Calculated properties

Calculations on gaseous AlMe2(dmae) (name: (2-dimethylaminoethoxo)dimethylaluminium) with binary-encounter-Bethe (BEB) theory on G0W0 levels//ωB97X-D3(BJ) (remark: not checked against measurements) yield a total ionization cross section at an incident electron energy of 10 eV of 0.146 Å², a total ionization cross section at an incident electron energy of 12 eV of 0.970 Å², a total ionization cross section at an incident electron energy of 15 eV of 3.35 Å², a total ionization cross section at an incident electron energy of 20 eV of 8.81 Å², a total ionization cross section at an incident electron energy of 30 eV of 16.9 Å² and a total ionization cross section at an incident electron energy of 50 eV of 23.6 Å².
With binary-encounter-Bethe (BEB) theory on G0W0 levels//ωB97X-D3(BJ), we obtain for gaseous C3F3 (name: trifluoropropargyl radical) (remark: not checked against measurements) a total ionization cross section at an incident electron energy of 10 eV of 0.0327 Å², a total ionization cross section at an incident electron energy of 12 eV of 0.190 Å², a total ionization cross section at an incident electron energy of 15 eV of 0.753 Å², a total ionization cross section at an incident electron energy of 20 eV of 1.88 Å², a total ionization cross section at an incident electron energy of 30 eV of 4.41 Å² and a total ionization cross section at an incident electron energy of 50 eV of 7.12 Å².
With binary-encounter-Bethe (BEB) theory on G0W0 levels//ωB97X-D3(BJ), we obtain for gaseous AlCl(NEtMe) (name: chloro(ethylmethylamido)aluminium) (remark: not checked against measurements) a total ionization cross section at an incident electron energy of 10 eV of 0.460 Å², a total ionization cross section at an incident electron energy of 12 eV of 1.12 Å², a total ionization cross section at an incident electron energy of 15 eV of 3.22 Å², a total ionization cross section at an incident electron energy of 20 eV of 7.41 Å², a total ionization cross section at an incident electron energy of 30 eV of 13.1 Å² and a total ionization cross section at an incident electron energy of 50 eV of 17.4 Å².
Calculations on gaseous AlMe2(NH2) (name: amidodimethylaluminium) with binary-encounter-Bethe (BEB) theory on G0W0 levels//ωB97X-D3(BJ) (remark: not checked against measurements) yield a total ionization cross section at an incident electron energy of 10 eV of 0.0210 Å², a total ionization cross section at an incident electron energy of 12 eV of 0.584 Å², a total ionization cross section at an incident electron energy of 15 eV of 1.98 Å², a total ionization cross section at an incident electron energy of 20 eV of 5.03 Å², a total ionization cross section at an incident electron energy of 30 eV of 9.10 Å² and a total ionization cross section at an incident electron energy of 50 eV of 12.1 Å².
With binary-encounter-Bethe (BEB) theory on G0W0 levels//ωB97X-D3(BJ), we obtain for gaseous InMe2(CH2tBu) (name: dimethyl(neopentyl)indium) (remark: not checked against measurements) a total ionization cross section at an incident electron energy of 10 eV of 0.355 Å², a total ionization cross section at an incident electron energy of 12 eV of 1.16 Å², a total ionization cross section at an incident electron energy of 15 eV of 3.93 Å², a total ionization cross section at an incident electron energy of 20 eV of 9.95 Å², a total ionization cross section at an incident electron energy of 30 eV of 18.4 Å² and a total ionization cross section at an incident electron energy of 50 eV of 25.1 Å².
With binary-encounter-Bethe (BEB) theory on G0W0 levels//ωB97X-D3(BJ), we obtain for gaseous CdF (name: cadmium monofluoride) (remark: not checked against measurements) a total ionization cross section at an incident electron energy of 10 eV of 0.106 Å², a total ionization cross section at an incident electron energy of 12 eV of 0.306 Å², a total ionization cross section at an incident electron energy of 15 eV of 0.918 Å², a total ionization cross section at an incident electron energy of 20 eV of 1.90 Å², a total ionization cross section at an incident electron energy of 30 eV of 3.66 Å² and a total ionization cross section at an incident electron energy of 50 eV of 5.32 Å².
With binary-encounter-Bethe (BEB) theory on G0W0 levels//ωB97X-D3(BJ), we obtain for gaseous cod (name: 1,5-cyclooctadiene) (remark: not checked against measurements) a total ionization cross section at an incident electron energy of 10 eV of 0.251 Å², a total ionization cross section at an incident electron energy of 12 eV of 1.03 Å², a total ionization cross section at an incident electron energy of 15 eV of 3.23 Å², a total ionization cross section at an incident electron energy of 20 eV of 7.95 Å², a total ionization cross section at an incident electron energy of 30 eV of 14.8 Å² and a total ionization cross section at an incident electron energy of 50 eV of 20.3 Å².
Calculations on gaseous NiF(dmamp) (name: (1-dimethylamino-2-methyl-2-propoxo)fluoronickel) with binary-encounter-Bethe (BEB) theory on Hartree-Fock orbitals with an ωB97M-V threshold (remark: not checked against measurements; its ionization threshold is unsure) yield a total ionization cross section at an incident electron energy of 10 eV of 0.0542 Å², a total ionization cross section at an incident electron energy of 12 eV of 0.292 Å² and a total ionization cross section at an incident electron energy of 15 eV of 1.33 Å².